At the r2SCAN+rVV10 level, the band of the twist of NH2 bonded to Hf and Si (the higher in wavenumber of 2 such; one mode per cell) at the reacting site after the step N-H* + HfCl4 → N-HfCl3* + HCl on α-cristobalite SiO2(101) with a surface NH2 density of 4.9 nm⁻² (simulation cell of 1.6 nm²) (remark: such values missed their lab check in r2SCAN+rVV10; one of several forms of this termination; the product may have lower forms) shows a harmonic frequency of 1021 cm^-1 and an ω_harm (D in place of H) of 795 cm^-1.
According to rev-vdW-DF2, the band of the twist of SiH2 bonded to Cl and Si (one mode per cell) at the reacting site after the step SiH2Cl2(g) → SiH2Cl* + Cl* (at two bonded surface atoms (bare Si and bare Si)) on (110)-oriented silicon with hydrogen surface termination outside the reaction site (simulation cell of 1.3 nm²) (remark: the product may have lower forms) has a harmonic frequency of 688 cm^-1.